DFT results

ωB97M-V/SMD//B3LYP-D4 predicts that the intermediate in the aqueous oxidation of the Si-Si bond of Si(AsH2)(SiH3)(OH)-SiH3 (a cluster model of silicon with arsenic) by HO2⁻ (3 further explicit waters, etchant at 1 mol/L, multistep oxidation; at this point: adduct) has a Si-Si Wiberg bond order (bond to the leaving group) of 0.91, an intrinsic atomic orbital charge on the central Si of 0.88 e and an intrinsic atomic orbital charge on the leaving Si of 0.32 e.
ωB97M-V/SMD//B3LYP-D4 gives the first transition state in the aqueous cleavage of the Si-Si bond of SiH(OH)2-SiH3 (a cluster model of silicon) by HF (3 further explicit waters, etchant at 1 mol/L, associative path; at this point: Si-F forms and H transfer) a Si-Si Wiberg bond order (bond to the leaving group) of 0.93, an intrinsic atomic orbital charge on the central Si of 1.24 e, an intrinsic atomic orbital charge on the leaving Si of 0.31 e and a Si-F Wiberg bond order (forming bond) of 0.20.
ωB97M-V/SMD//B3LYP-D4 predicts that the second transition state in the aqueous cleavage of the Si-Si bond of Si(OH)3-SiH3 (a cluster model of silicon) by HF (6 further explicit waters, etchant at 1 mol/L, associative path; at this point: Si-Si breaks and H transfer) has a Si-Si Wiberg bond order (bond to the leaving group) of 0.22, an intrinsic atomic orbital charge on the central Si of 1.92 e and an intrinsic atomic orbital charge on the leaving Si of -0.28 e.
ωB97M-V/SMD//B3LYP-D4 gives the first transition state in the aqueous cleavage of the Si-Si bond of SiH2-Si on an edge of a ten-atom cage cut from silicon and capped with H, as on a (100) face (a cluster model of silicon) by F⁻ (3 further explicit waters, etchant at 1 mol/L, direct path with no adduct; at this point: Si-F forms and Si-Si breaks) a Si-Si Wiberg bond order (bond to the leaving group) of 0.24, an intrinsic atomic orbital charge on the central Si of 0.82 e, an intrinsic atomic orbital charge on the leaving Si of -0.34 e and a Si-F Wiberg bond order (forming bond) of 0.54.
ωB97M-V/SMD//B3LYP-D4 gives aqueous SiH2-SiH2 in the ring SiH2(SiH2)3 (before any attack on the bond shown by the dash) a Si-Si Wiberg bond order (bond to the leaving group) of 1, an intrinsic atomic orbital charge on the central Si of 0.22 e, an intrinsic atomic orbital charge on the leaving Si of 0.22 e, a HOMO energy of -9.151 eV and a LUMO energy (may be a diffuse state) of 0.766 eV.
ωB97M-V/SMD//B3LYP-D4 predicts that the first intermediate in the aqueous cleavage of the Si-Si bond of Si(OH)3-SiH3 (a cluster model of silicon) by water (3 further explicit waters, in pure water, associative path; at this point: adduct) has a Si-Si Wiberg bond order (bond to the leaving group) of 0.89, an intrinsic atomic orbital charge on the central Si of 1.52 e and an intrinsic atomic orbital charge on the leaving Si of 0.29 e.
ωB97M-V/SMD//B3LYP-D4 predicts that the intermediate in the aqueous oxidation of the Si-Si bond of SiH(GeH3)(SiH3)-SiH3 (a cluster model of SiGe) by HO2⁻ (3 further explicit waters, etchant at 1 mol/L, multistep oxidation; at this point: with the bond whole) has a Si-Si Wiberg bond order (bond to the leaving group) of 0.91, an intrinsic atomic orbital charge on the central Si of 0.01 e and an intrinsic atomic orbital charge on the leaving Si of 0.55 e.
ωB97M-V/SMD//B3LYP-D4 predicts that the first transition state in the aqueous cleavage of the Si-Si bond of Si(GeH3)(SiH3)(OH)-SiH3 (a cluster model of SiGe) by HF2⁻ (3 further explicit waters, etchant at 1 mol/L, associative path; at this point: Si-F forms and 2 H transfers) has a Si-Si Wiberg bond order (bond to the leaving group) of 0.94, an intrinsic atomic orbital charge on the central Si of 0.69 e, an intrinsic atomic orbital charge on the leaving Si of 0.35 e and a Si-F Wiberg bond order (forming bond) of 0.19.
ωB97M-V/SMD//B3LYP-D4 gives the second intermediate in the aqueous cleavage of the Si-Si bond of Si(OH)3-SiH2OH (a cluster model of silicon) by water (3 further explicit waters, in pure water, associative path; at this point: adduct) a Si-Si Wiberg bond order (bond to the leaving group) of 0.86, an intrinsic atomic orbital charge on the central Si of 1.48 e and an intrinsic atomic orbital charge on the leaving Si of 0.75 e.
ωB97M-V/SMD//B3LYP-D4 gives the first intermediate in the aqueous cleavage of the Si-Si bond of Si(OSiH3)(SiH3)2-SiH3 (a cluster model of silicon under its native oxide) by F⁻ (3 further explicit waters, etchant at 1 mol/L, associative path; at this point: adduct) a Si-Si Wiberg bond order (bond to the leaving group) of 0.95, an intrinsic atomic orbital charge on the central Si of 0.56 e, an intrinsic atomic orbital charge on the leaving Si of 0.37 e and a Si-F Wiberg bond order (new bond) of 0.30.
ωB97M-V/SMD//B3LYP-D4 predicts that the intermediate in the aqueous oxidation of the Si-Si bond of SiH(OSiH3)(SiH3)-SiH3 (a cluster model of silicon's native oxide) by HO2⁻ (3 further explicit waters, etchant at 1 mol/L, multistep oxidation; at this point: adduct) has a Si-Si Wiberg bond order (bond to the leaving group) of 0.94, an intrinsic atomic orbital charge on the central Si of 0.71 e and an intrinsic atomic orbital charge on the leaving Si of 0.31 e.
ωB97M-V/SMD//B3LYP-D4 gives the first transition state in the aqueous cleavage of the Si-Si bond of SiH2(OH)-SiH3 (a cluster model of silicon) by HF (3 further explicit waters, etchant at 1 mol/L, associative path; at this point: Si-F forms and 2 H transfers) a Si-Si Wiberg bond order (bond to the leaving group) of 0.95, an intrinsic atomic orbital charge on the central Si of 0.89 e, an intrinsic atomic orbital charge on the leaving Si of 0.30 e and a Si-F Wiberg bond order (forming bond) of 0.29.
ωB97M-V/SMD//B3LYP-D4 predicts that the second transition state in the aqueous cleavage of the Si-Si bond of Si(OH)-Si across the dimer of a nine-atom cage cut from Si(100) and capped with H (a cluster model of silicon) by F⁻ (3 further explicit waters, etchant at 1 mol/L, associative path; at this point: Si-Si breaks) has a Si-Si Wiberg bond order (bond to the leaving group) of 0.21, an intrinsic atomic orbital charge on the central Si of 1.05 e and an intrinsic atomic orbital charge on the leaving Si of -0.39 e.
ωB97M-V/SMD//B3LYP-D4 gives the first intermediate in the aqueous oxidation of the Si-Si bond of Si(SiH3)F2-SiH3 (a cluster model of silicon) by HO2⁻ (3 further explicit waters, etchant at 1 mol/L, multistep oxidation; at this point: adduct) a Si-Si Wiberg bond order (bond to the leaving group) of 0.93, an intrinsic atomic orbital charge on the central Si of 1.16 e, an intrinsic atomic orbital charge on the leaving Si of 0.33 e and a Si-O Wiberg bond order (new bond) of 0.33.
ωB97M-V/SMD//B3LYP-D4 gives the first transition state in the aqueous cleavage of the Si-Si bond of Si(OH)3-SiH3 (a cluster model of silicon) by water (3 further explicit waters, in pure water, associative path; at this point: Si-O forms) a Si-Si Wiberg bond order (bond to the leaving group) of 0.90, an intrinsic atomic orbital charge on the central Si of 1.52 e, an intrinsic atomic orbital charge on the leaving Si of 0.29 e and a Si-O Wiberg bond order (forming bond) of 0.23.
ωB97M-V/SMD//B3LYP-D4 gives the first transition state in the aqueous cleavage of the Si-Si bond of SiH(SiH3)2-SiH3 (a cluster model of silicon) by HF with acetic acid (3 further explicit waters, etchant at 1 mol/L, its parts already together, associative path; at this point: Si-F forms and 3 H transfers) a Si-Si Wiberg bond order (bond to the leaving group) of 0.90, an intrinsic atomic orbital charge on the central Si of 0.21 e, an intrinsic atomic orbital charge on the leaving Si of 0.27 e and a Si-F Wiberg bond order (forming bond) of 0.14.
ωB97M-V/SMD//B3LYP-D4 predicts that the intermediate in the aqueous oxidation of the Si-Si bond of Si(OH)F2-SiH3 (a cluster model of silicon) by HO2⁻ (3 further explicit waters, etchant at 1 mol/L, multistep oxidation; at this point: adduct) has a Si-Si Wiberg bond order (bond to the leaving group) of 0.84, an intrinsic atomic orbital charge on the central Si of 1.61 e and an intrinsic atomic orbital charge on the leaving Si of 0.26 e.
ωB97M-V/SMD//B3LYP-D4 gives the second transition state in the aqueous cleavage of the Si-Si bond of SiH2(OH)-Si(SiH3)3 (a cluster model of silicon) by F⁻ (3 further explicit waters, etchant at 1 mol/L, associative path; at this point: Si-Si breaks) a Si-Si Wiberg bond order (bond to the leaving group) of 0.54, an intrinsic atomic orbital charge on the central Si of 1.24 e and an intrinsic atomic orbital charge on the leaving Si of -0.36 e.
ωB97M-V/SMD//B3LYP-D4 predicts that the second transition state in the aqueous oxidation of the Si-Si bond of Si(OH)3-SiH3 (a cluster model of silicon) by H2O2 (4 further explicit waters, etchant at 1 mol/L, multistep oxidation; at this point: Si-O forms, Si-Si breaks, O-O breaks and 2 H transfers) has a Si-Si Wiberg bond order (bond to the leaving group) of 0.65, an intrinsic atomic orbital charge on the central Si of 1.62 e and an intrinsic atomic orbital charge on the leaving Si of 0.29 e.
ωB97M-V/SMD//B3LYP-D4 predicts that the second transition state in the aqueous cleavage of the Si-Si bond of SiHF2-SiH3 (a cluster model of silicon) by OH⁻ (3 further explicit waters, etchant at 1 mol/L, associative path; at this point: Si-Si breaks) has a Si-Si Wiberg bond order (bond to the leaving group) of 0.30, an intrinsic atomic orbital charge on the central Si of 1.68 e and an intrinsic atomic orbital charge on the leaving Si of -0.22 e.
ωB97M-V/SMD//B3LYP-D4 gives the intermediate in the aqueous oxidation of the Si-Si bond of SiF3-Si(SiH3)3 (a cluster model of silicon) by HO2⁻ (3 further explicit waters, etchant at 1 mol/L, multistep oxidation; at this point: adduct) a Si-Si Wiberg bond order (bond to the leaving group) of 0.81, an intrinsic atomic orbital charge on the central Si of 1.70 e, an intrinsic atomic orbital charge on the leaving Si of -0.28 e and a Si-O Wiberg bond order (new bond) of 0.55.
ωB97M-V/SMD//B3LYP-D4 predicts that the first transition state in the aqueous cleavage of the Si-Si bond of SiH2(SiH3)-SiH3 (a cluster model of silicon) by NH3 (3 further explicit waters, etchant at 1 mol/L, direct path with no adduct; at this point: Si-N forms and Si-Si breaks) has a Si-Si Wiberg bond order (bond to the leaving group) of 0.23, an intrinsic atomic orbital charge on the central Si of 0.66 e, an intrinsic atomic orbital charge on the leaving Si of -0.21 e and a Si-N Wiberg bond order (forming bond) of 0.64.
ωB97M-V/SMD//B3LYP-D4 gives the first transition state in the aqueous cleavage of the Si-Si bond of Si(SiH3)2(OH)-SiH3 (a cluster model of silicon) by water (helped by HF) (3 further explicit waters, etchant at 1 mol/L, associative path; at this point: Si-O forms and H transfer) a Si-Si Wiberg bond order (bond to the leaving group) of 0.86, an intrinsic atomic orbital charge on the central Si of 0.60 e, an intrinsic atomic orbital charge on the leaving Si of 0.23 e and a Si-O Wiberg bond order (forming bond) of 0.23.
ωB97M-V/SMD//B3LYP-D4 predicts that the intermediate in the aqueous oxidation of the Si-Si bond of SiH2(OH)-SiH(SiH3)2 (a cluster model of silicon) by HO2⁻ (3 further explicit waters, etchant at 1 mol/L, multistep oxidation; at this point: adduct) has a Si-Si Wiberg bond order (bond to the leaving group) of 0.85, an intrinsic atomic orbital charge on the central Si of 0.97 e and an intrinsic atomic orbital charge on the leaving Si of -0.07 e.
ωB97M-V/SMD//B3LYP-D4 predicts that the second transition state in the aqueous cleavage of the Si-Si bond of Si(SiH3)(SnH3)(OH)-SiH3 (a cluster model of SiGeSn) by water (3 further explicit waters, in pure water, direct path with no adduct; at this point: 2 H transfers) has a Si-Si Wiberg bond order (bond to the leaving group) of 0.07, an intrinsic atomic orbital charge on the central Si of 0.93 e and an intrinsic atomic orbital charge on the leaving Si of -0.31 e.
ωB97M-V/SMD//B3LYP-D4 predicts that the second transition state in the aqueous cleavage of the Si-Si bond of Si(OH)3-SiH2OH (a cluster model of silicon) by HF (3 further explicit waters, etchant at 1 mol/L, associative path; at this point: Si-Si breaks) has a Si-Si Wiberg bond order (bond to the leaving group) of 0.29, an intrinsic atomic orbital charge on the central Si of 1.88 e and an intrinsic atomic orbital charge on the leaving Si of 0.23 e.
ωB97M-V/SMD//B3LYP-D4 predicts that aqueous SiH2-SiH2 in the ring SiH2(SiH2)5 (prior to attack on the bond marked by the dash) has a Si-Si Wiberg bond order (bond to the leaving group) of 1, an intrinsic atomic orbital charge on the central Si of 0.22 e, an intrinsic atomic orbital charge on the leaving Si of 0.22 e, a HOMO energy of -9.508 eV and a LUMO energy (may be a diffuse state) of 0.819 eV.
ωB97M-V/SMD//B3LYP-D4 predicts that the first transition state in the aqueous cleavage of the Si-Si bond of Si(AsH2)(SiH3)(OH)-SiH3 (a cluster model of silicon with arsenic) by water (3 further explicit waters, in pure water, direct path with no adduct; at this point: Si-O forms, Si-Si breaks and H transfer) has a Si-Si Wiberg bond order (bond to the leaving group) of 0.18, an intrinsic atomic orbital charge on the central Si of 1.10 e, an intrinsic atomic orbital charge on the leaving Si of -0.26 e and a Si-O Wiberg bond order (forming bond) of 0.65.
ωB97M-V/SMD//B3LYP-D4 gives the second transition state in the aqueous cleavage of the Si-Si bond of SiH-Si at a corner of a ten-atom cage cut from silicon and capped with H, as on a (111) face (a cluster model of silicon) by water (3 further explicit waters, in pure water, associative path; at this point: Si-Si breaks) a Si-Si Wiberg bond order (bond to the leaving group) of 0.56, an intrinsic atomic orbital charge on the central Si of 0.53 e and an intrinsic atomic orbital charge on the leaving Si of -0.09 e.
ωB97M-V/SMD//B3LYP-D4 gives the second intermediate in the aqueous cleavage of the Si-Si bond of Si(SiH3)F2-SiH3 (a cluster model of silicon) by water (helped by ethylenediamine) (3 further explicit waters, etchant at 1 mol/L, associative path; at this point: adduct) a Si-Si Wiberg bond order (bond to the leaving group) of 0.90, an intrinsic atomic orbital charge on the central Si of 1.17 e, an intrinsic atomic orbital charge on the leaving Si of 0.29 e and a Si-O Wiberg bond order (new bond) of 0.84.
ωB97M-V/SMD//B3LYP-D4 predicts that the first intermediate in the aqueous cleavage of the Si-Si bond of SiH(SiH3)2-SiH3 (a cluster model of silicon) by OH⁻ with N(CH3)4⁺ (3 further explicit waters, etchant at 1 mol/L, its parts already together, associative path; at this point: adduct) has a Si-Si Wiberg bond order (bond to the leaving group) of 0.69, an intrinsic atomic orbital charge on the central Si of 0.39 e, an intrinsic atomic orbital charge on the leaving Si of 0.10 e and a Si-O Wiberg bond order (new bond) of 0.40.
ωB97M-V/SMD//B3LYP-D4 gives the intermediate in the aqueous oxidation of the Si-Si bond of SiH2(OH)-Si(SiH3)3 (a cluster model of silicon) by peracetic acid (3 further explicit waters, etchant at 1 mol/L, multistep oxidation; at this point: adduct) a Si-Si Wiberg bond order (bond to the leaving group) of 0.84, an intrinsic atomic orbital charge on the central Si of 0.97 e and an intrinsic atomic orbital charge on the leaving Si of -0.24 e.